According to r2SCAN ΔSCF on r2SCAN+rVV10 geometries, a W atom (in F4W; bonded to 4 F, and to Ru of the surface) of reacted WF6 (split into F4W (on Al and Ru) and 2 × F (on Al and Ru)) on pristine RuAl(110) (coverage 1.00 per nm²) (remark: not checked against measurements; other products may be lower; less sure for a transition metal in a compound) has a W 4f7/2 BE shift from W with 6 bonded F neighbors in WF₆ vapor (WF of the adsorbate-free surface added) of -7.49 eV, an initial-state W 4f7/2 binding energy shift (vs. W bound to 6 F in gaseous WF₆, work function of the adsorbate-free surface added) of -3.15 eV and a screening contribution to the W 4f7/2 binding energy shift with respect to W bound to 6 F in gaseous WF₆, with the work function of the adsorbate-free surface added of -4.34 eV. At the r2SCAN meta-GGA level, a defect pair of a native carbon interstitial and antisite carbon on the silicon sublattice (Cᵢ–C(Si)) in 4H-SiC (P6₃mc) (4H polytype, charge +1, Cs symmetry, local vibrational mode: the 7th highest of 7, mostly of atoms other than the defect's C and C, in a phonon gap) shows a fraction of the mode's kinetic energy on one C atom 1.48 Å from the defect C (larger fraction of 2 such atoms) of 0.19, a fraction of the mode's kinetic energy on one C atom 1.52 Å from the defect C (larger fraction of 2 such atoms) of 0.16, a mode localisation by kinetic energy fraction on the more weakly participating of 2 C neighbours 1.48 Å from the defect's C of 0.14, a mode localisation by kinetic energy fraction on the more weakly participating of 2 C neighbours 1.52 Å from the defect's C of 0.08 and a fraction of the mode's kinetic energy on a nearby C atom of 0.02.